C2Ta4TlZn (P-6m2)
functional: PET-OMAD-S (machine-learned potential)
elastic constant C44: 96.73 GPa
Poisson's ratio (Hill average): 0.286
longitudinal speed of sound in a polycrystal: 4.478 km/s
transverse speed of sound in a polycrystal: 2.449 km/s
elastic Debye temperature: 331.6 K

In6AlGaAs8 (Amm2)
functional: WC
calculated band gap: 0.0 eV